First-principles data

DFT (r2SCAN) run on WNi3Cu2 in P4/mmm, #123 finished: enthalpy of formation = 0.07 eV/atom
PET-OMat-S (machine-learned potential) run on TaPt2Ag in I4/mmm, #139 finished: enthalpy of formation = -0.40 eV/atom
vdW-DF3-opt2 run on ZnAsP in I212121, #24 (remark: doubtful: it includes the strain energy of another functional's geometry) finished: enthalpy of formation = -0.11 eV/atom
DFT (r2SCAN) run on NaSe3 in Imm2, #44 finished: enthalpy of formation = -0.47 eV/atom
DFT-LDA run on InAl2P2Bi in Cm, #8 finished: enthalpy of formation = -0.25 eV/atom
DFT (PBEsol) run on Y2Ga2AlN5 in R-3m, #166 finished: enthalpy of formation = -0.91 eV/atom
GAM run on Ba4SbAs in Cmcm finished: enthalpy of formation = -0.51 eV/atom
PET-OMAD-S (machine-learned potential) run on In2Al2As3N in Amm2 finished: enthalpy of formation = -0.25 eV/atom